RPBE predicts that the (0001) facet of 1T-nickel ditelluride (P-3m1) has an O adsorption energy (RPBE) of 1.854 eV, an energy of adsorption of OOH (GGA-RPBE) of 4.28 eV and an O adsorption energy minus OOH adsorption energy (RPBE) of -2.42 eV.
r2SCAN+rVV10 predicts that Hf$_{4}$O (Cmce) has a compression modulus of 149 GPa.
r²SCAN gives manganese mononitride (MnN) (P6$_{3}$/mmc) a formation energy from the elements of -0.58 eV per atom.
r²SCAN gives Ti$_{5}$V (Amm2) a magnetization M of 0.00 μB per atom.